{"formula": "α-cristobalite SiO2(101) with single silanols (one OH per surface Si) at 4.9 per nm²", "case": "reaction O-Si(OEt)3* + H2O → O-Si(OH)(OEt)2* + EtOH (co-reactant's ligand exchange; following O-H* + Si(OEt)4 → O-Si(OEt)3* + EtOH; the grafted Si is bonded to one O of the surface), 1.63 nm² slab cell", "xc": "transition-state theory on rev-vdW-DF2//r2SCAN+rVV10", "remark": "r2SCAN+rVV10 missed its lab check on barriers; a higher saddle may lie on the way", "log10 of the rate constant in s⁻¹ from the adsorbed state at 300 °C": 1.4, "log10 of the rate constant in s⁻¹ from the adsorbed state at 400 °C": 2.8}
{"formula": "otherwise clean InN(11-20)", "case": "reaction OH* → O* + H* (decomposition of an adsorbed fragment; the group's H moves to a surface N atom that is three or more bonds from its site, and its O atom bonds to a surface In atom that is two bonds from its site) at two bonded surface atoms (In-OH and N-H), 1.40 nm² cell", "xc": "transition-state theory on ωB97M-V//r2SCAN+rVV10", "remark": "r2SCAN+rVV10 missed its lab check on barriers; the reference surface relaxed to a lower form", "log10 of the rate constant in s⁻¹ at 400 °C": 5.7, "log10 of the rate constant in s⁻¹ at 550 °C": 6.9, "log10 of the rate constant in s⁻¹ at 700 °C": 7.7}
{"formula": "β-Si3N4(0001) with 6.0 NH2 and 6.0 NH per nm²", "case": "reaction N-Zr(C5H5)(NMe2)2* + NH3 + NH3 → N-Zr(C5H5)(NH2)(NMe2)* + HNMe2 + NH3 (co-reactant's ligand exchange; following N-H* + ZrCp(NMe2)3 → N-Zr(C5H5)(NMe2)2* + HNMe2; the grafted Zr is bonded to one NH of the surface), 1.50 nm² cell", "xc": "transition-state theory on r2SCAN+rVV10", "remark": "this method missed its lab check on barriers; the products lie above the transition state", "log10 of the rate constant (s⁻¹) for reaction from the adsorbed state at 100 °C": 3.4, "log10 of the rate constant (s⁻¹) for reaction from the adsorbed state at 200 °C": 5.1, "log10 of the rate constant (s⁻¹) for reaction from the adsorbed state at 300 °C": 6.2, "log10 of the rate constant (s⁻¹) for reaction from the adsorbed state at 400 °C": 7.0}
{"formula": "(111)-oriented Si surface capped with H atoms", "case": "reaction SnCl2(g) + H* → SnHCl2* (insertion in a surface bond) at a surface Si atom, periodic cell with a 1.15 nm² cross section", "xc": "transition-state theory on r2SCAN+rVV10", "remark": "not checked against measurements", "log10 of the rate constant (s⁻¹) for reaction from the adsorbed state at 800 °C": 5.6, "log10 of the rate constant (s⁻¹) for reaction from the adsorbed state at 1000 °C": 6.6}
{"formula": "hydroxylated monoclinic ZrO2(-111), with 4.5 bridging OH per nm²", "case": "reaction O-H* + AlMe2Cl → O-AlMeCl* + CH4 (first ligand exchange), 1.33 nm² cell", "xc": "transition-state theory on r2SCAN+rVV10", "remark": "this method missed its lab check on barriers; a lower path may exist", "log10 of the rate constant in s⁻¹ from the adsorbed state at 100 °C": 4.2, "log10 of the rate constant in s⁻¹ from the adsorbed state at 200 °C": 5.9, "log10 of the rate constant in s⁻¹ from the adsorbed state at 300 °C": 7.0, "log10 of the rate constant in s⁻¹ from the adsorbed state at 400 °C": 7.8}
{"formula": "(110)-oriented germanium in which every top surface atom carries one H atom", "case": "etch step (*Ge)(*GeH)2GeF + HF(g) + HF(g) → (*GeH)2GeF2 + *GeH + HF(g) (HF breaking the Ge-Ge back bond, with a second HF as the proton's relay), periodic slab with a lateral area of 1.36 nm²", "xc": "transition-state theory on RPBE//r2SCAN+rVV10", "remark": "r2SCAN+rVV10 missed its lab check on barriers; the relay never takes the proton", "log10 of the rate constant in s⁻¹ for reaction from the adsorbed state at 25 °C": -18.2, "log10 of the rate constant in s⁻¹ for reaction from the adsorbed state at 250 °C": -5.1, "log10 of the rate constant in s⁻¹ for reaction from the adsorbed state at 600 °C": 1.8}
{"formula": "RuAl(110) with 4.0 Cl per nm² on the terrace", "case": "etch step *RuCl + *Cl → RuCl2(g) (the Ru is an adatom, and takes Cl from the terrace), lateral cell area of 1.00 nm²", "xc": "transition-state theory on rev-vdW-DF2//r2SCAN+rVV10", "remark": "not checked against measurements; its electronic state is in doubt; r2SCAN+rVV10's magnetism here may be an artefact; the products lie above the transition state", "log10 of the rate constant for crossing the barrier (in s⁻¹) at 25 °C": -0.1, "log10 of the rate constant for crossing the barrier (in s⁻¹) at 250 °C": 5.7, "log10 of the rate constant for crossing the barrier (in s⁻¹) at 600 °C": 8.8}
{"formula": "clean Si(001)-2×1", "case": "reaction PH3(g) → PH2* + H* (dissociative adsorption) at neighbouring atoms of two dimers in one row (bare Ge and bare Ge), 2.36 nm² cell", "xc": "transition-state theory on RPBE//r2SCAN+rVV10", "remark": "r2SCAN+rVV10 missed its lab check on barriers; a state with two lone dangling bonds may have a lower, spin-polarized form; the adsorbed state is at another site", "log10 of the rate constant in s⁻¹ from the adsorbed state at 400 °C": 6.4, "log10 of the rate constant in s⁻¹ from the adsorbed state at 600 °C": 7.8, "log10 of the rate constant in s⁻¹ from the adsorbed state at 800 °C": 8.7, "log10 of the rate constant in s⁻¹ from the adsorbed state at 1000 °C": 9.3}